Computed values

We ran r2SCAN on Mg₆Sr₂Si₃ [P6̄2m] and found that its ⟨V_Bader⟩(Sr) is 21.2 Å³, its ⟨V_Bader⟩(Mg) is 10.1 Å³ and its ⟨V_Bader⟩(Si) is 50.1 Å³.

We ran r2SCAN+rVV10 on NO₆Cl [C2/c] and found that its ⟨V_Bader⟩(N) is 6.3 Å³, its ⟨V_Bader⟩(Cl) is 5.4 Å³ and its ⟨V_Bader⟩(O) is 14.9 Å³.

We ran r2SCAN+U+rVV10 on MnFrCl₃ [P6₃/mmc] and found that its ⟨V_Bader⟩(Fr) is 40.9 Å³, its ⟨V_Bader⟩(Mn) is 11.0 Å³ and its ⟨V_Bader⟩(Cl) is 30.4 Å³.

We ran r2SCAN on Rh₂LaCaAs₂ [Imm2] and found that its ⟨V_Bader⟩(Ca) is 13.8 Å³, its ⟨V_Bader⟩(La) is 21.3 Å³, its ⟨V_Bader⟩(Rh) is 23.3 Å³ and its ⟨V_Bader⟩(As) is 23.6 Å³.

When Hg₂LiKCl₆ [R3̄] is calculated with r2SCAN+rVV10, the ⟨V_Bader⟩(K) is 21.6 Å³, the ⟨V_Bader⟩(Li) is 3.7 Å³, the ⟨V_Bader⟩(Hg) is 19.6 Å³ and the ⟨V_Bader⟩(Cl) is 30.6 Å³.

When C₁₄H₂₈CuN₂O₁₂S₂ [P1̄] is calculated with r2SCAN+rVV10, the ⟨V_Bader⟩(N) is 13.3 Å³, the ⟨V_Bader⟩(H) is 4.3 Å³, the ⟨V_Bader⟩(Cu) is 9.7 Å³, the ⟨V_Bader⟩(C) is 10.9 Å³, the ⟨V_Bader⟩(O) is 17.2 Å³ and the ⟨V_Bader⟩(S) is 3.6 Å³.

We ran r2SCAN+rVV10 on SnTlKSe₂ [C2/m] and found that its ⟨V_Bader⟩(K) is 22.0 Å³, its ⟨V_Bader⟩(Tl) is 35.9 Å³, its ⟨V_Bader⟩(Sn) is 31.4 Å³ and its ⟨V_Bader⟩(Se) is 37.0 Å³.

When Ca3Pd8In [R3m] is calculated with r2SCAN, the ⟨V_Bader⟩(Ca) is 13.3 Å³, the ⟨V_Bader⟩(Pd) is 20.1 Å³ and the ⟨V_Bader⟩(In) is 20.8 Å³.

We ran r2SCAN on Zn₅Cu₄Hf [P4/mmm] and found that its ⟨V_Bader⟩(Hf) is 16.2 Å³, its ⟨V_Bader⟩(Cu) is 12.9 Å³ and its ⟨V_Bader⟩(Zn) is 13.4 Å³.

When Nb₈PtS₂₀ [C2/m] is calculated with r2SCAN+rVV10, the ⟨V_Bader⟩(Pt) is 18.9 Å³, the ⟨V_Bader⟩(Nb) is 12.2 Å³ and the ⟨V_Bader⟩(S) is 22.9 Å³.

When LaGa2Al2 [P4/nmm] is calculated with r2SCAN, the ⟨V_Bader⟩(La) is 23.6 Å³, the ⟨V_Bader⟩(Ga) is 26.8 Å³ and the ⟨V_Bader⟩(Al) is 12.8 Å³.

When CrVSe4 [P-6m2] is calculated with r2SCAN+rVV10, the ⟨V_Bader⟩(Cr) is 10.2 Å³, the ⟨V_Bader⟩(V) is 9.8 Å³ and the ⟨V_Bader⟩(Se) is 25.6 Å³.